Computed values

Within BEEF-vdW, Pt5Au (P4/mmm) (+2.4% biaxial strain in the (001) plane) is found to have a D(E) averaged from about 0.2 eV below to about 0.2 eV above EF of 1.521 states/eV per atom and an average in-plane stress (tensile positive) of 2.251 GPa. Al2In3Hf3 (P-62m) was studied in LDA (VWN), where its D(E) averaged from about 0.2 eV below to about 0.2 eV above EF equals 0.547 states/eV per atom. Ir2Si3 (P-3m1) (on the lattice of Co2Si3) was studied in revTPSS, where its D(E) averaged from about 0.2 eV below to about 0.2 eV above EF equals 0.181 states/eV per atom. ordered ZrSiTe0.5Se0.5 (P4mm) (+2% biaxial strain in the (110) plane, other dimensions held) was studied in LAK, where its D(E) averaged from about 0.2 eV below to about 0.2 eV above EF equals 0.151 states/eV per atom. Within DFT-LDA, RuTi2Hf2 (R-3m) is found to have a D(E) averaged from about 0.2 eV below to about 0.2 eV above EF of 0.740 states/eV per atom. ZrNbWPd (Immm) (+2% uniaxial strain along [010], other dimensions held) was studied in DFT (r2SCAN), where its D(E) averaged from about 0.2 eV below to about 0.2 eV above EF equals 0.817 states/eV per atom, its strain energy per atom equals 5.037 meV atom⁻¹ and its uniaxial stress (tension positive) equals 4.351 GPa. Within DFT (PBEsol), Tl3Pd2 (P-3m1) (-0.8% biaxial strain in the (10-10) plane) is found to have a D(E) averaged from about 0.2 eV below to about 0.2 eV above EF of 0.281 states/eV per atom, a strain energy per atom of 1.037 meV atom⁻¹ and an average in-plane stress (tensile positive) of -0.989 GPa. Within DFT (PBEsol), Rh7Pt (Fm-3m) is found to have a D(E) averaged from about 0.2 eV below to about 0.2 eV above EF of 1.403 states/eV per atom, a G_VRH of 167.2 GPa, a VRH Young's modulus of 422.1 GPa, a second-order elastic constant C11 of 462.8 GPa, a second-order elastic constant C12 of 212.1 GPa and a second-order elastic constant C44 of 202.8 GPa. CuFr2Cl5 (P4/mmm) was studied in DFT (PBEsol), where its D(E) averaged from about 0.2 eV below to about 0.2 eV above EF equals 0.503 states/eV per atom, its spin polarisation in the vicinity of the Fermi level equals 46.87 %, its G_VRH equals 6.68 GPa, its VRH Young's modulus equals 16.95 GPa, its second-order elastic constant C11 equals 19.52 GPa and its second-order elastic constant C12 equals 3.43 GPa. Within HSE12s, CuW2CS2 (P3m1) (on the lattice of Nb2CuCS2) is found to have a D(E) averaged from about 0.2 eV below to about 0.2 eV above EF of 0.330 states/eV per atom. AgPtW (P4/nmm) was studied in r2SCAN+D3(BJ)-ATM+SOC, where its D(E) averaged from about 0.2 eV below to about 0.2 eV above EF equals 0.409 states/eV per atom. Within LDA (VWN), Lu2N (R-3m) (on the lattice of Sc2N) is found to have a D(E) averaged from about 0.2 eV below to about 0.2 eV above EF of 0.587 states/eV per atom and an average band velocity magnitude at EF of 3.912 10⁵ m/s. Within DFT (PBEsol), PtRhAs (F-43m) is found to have a D(E) averaged from about 0.2 eV below to about 0.2 eV above EF of 0.768 states/eV per atom, an average band velocity magnitude at EF of 3.114 10⁵ m/s, a second-order elastic constant C11 of 203.8 GPa, a second-order elastic constant C12 of 208.3 GPa, a second-order elastic constant C44 of 54.30 GPa and a Drude plasma energy ħω_p averaged over directions of 4.229 eV. Ag2LaZn (R-3m) was studied in DFT (r2SCAN), where its D(E) averaged from about 0.2 eV below to about 0.2 eV above EF equals 0.712 states/eV per atom, its average band velocity magnitude at EF equals 5.009 10⁵ m/s, its G_VRH equals 22.67 GPa, its VRH Young's modulus equals 61.07 GPa, its second-order elastic constant C11 equals 111.8 GPa and its second-order elastic constant C12 equals 61.16 GPa. Within DFT (PBEsol), NiPdSi2 (P4/mmm) (remark: doubtful: it relaxed to a cell whose proportions differ from the given one's by over 8%) is found to have a D(E) averaged from about 0.2 eV below to about 0.2 eV above EF of 0.347 states/eV per atom, an average band velocity magnitude at EF of 6.798 10⁵ m/s, a G_VRH of 16.48 GPa, a VRH Young's modulus of 47.99 GPa, a second-order elastic constant C11 of 207.8 GPa and a second-order elastic constant C12 of 154.1 GPa. AlCuMg (Imma) was studied in AM05, where its D(E) averaged from about 0.2 eV below to about 0.2 eV above EF equals 0.248 states/eV per atom. Within MN15-L, NbIrTiAl (F-43m) (remark: not the ground state) is found to have a D(E) averaged from about 0.2 eV below to about 0.2 eV above EF of 0.197 states/eV per atom, an average band velocity magnitude at EF of 3.004 10⁵ m/s, a spin polarisation in the vicinity of the Fermi level of 89.57 % and a largest local magnetic moment (spin contribution) of 1.547 Bohr magnetons. Within hybrid DFT (HSE06), AlCdB4 (Immm) is found to have a D(E) averaged from about 0.2 eV below to about 0.2 eV above EF of 0.118 states/eV per atom. Within WC, NbMgSb (P4/nmm) is found to have a D(E) averaged from about 0.2 eV below to about 0.2 eV above EF of 0.873 states/eV per atom. ordered Hf0.5Zr0.5STe (P3m1) was studied in rVV10, where its D(E) averaged from about 0.2 eV below to about 0.2 eV above EF equals 0.217 states/eV per atom, its G_VRH equals 15.39 GPa, its VRH Young's modulus equals 39.71 GPa, its second-order elastic constant C11 equals 88.28 GPa, its second-order elastic constant C12 equals 21.99 GPa and its second-order elastic constant C13 equals 14.33 GPa. Cd3PtBa (I4mm) was studied in BLYP, where its D(E) averaged from about 0.2 eV below to about 0.2 eV above EF equals 0.450 states/eV per atom, its G_VRH equals 18.45 GPa, its VRH Young's modulus equals 49.36 GPa, its second-order elastic constant C11 equals 73.88 GPa, its second-order elastic constant C12 equals 35.75 GPa and its second-order elastic constant C13 equals 42.40 GPa. ZnIrBa2N (P4/mmm) (+1% uniaxial strain along [110]) was studied in r2SCAN+SOC, where its D(E) averaged from about 0.2 eV below to about 0.2 eV above EF equals 0.438 states/eV per atom, its strain energy per atom equals 0.326 meV atom⁻¹ and its uniaxial stress (tension positive) equals 0.413 GPa. Zr2MgSi (P4/mmm) (on the lattice of MgZr2Ga) was studied in DFT-LDA, where its D(E) averaged from about 0.2 eV below to about 0.2 eV above EF equals 0.864 states/eV per atom and its average band velocity magnitude at EF equals 3.663 10⁵ m/s. NbHfK2O6 (Fm-3m) was studied in hybrid DFT (HSE06), where its D(E) averaged from about 0.2 eV below to about 0.2 eV above EF equals 0.423 states/eV per atom.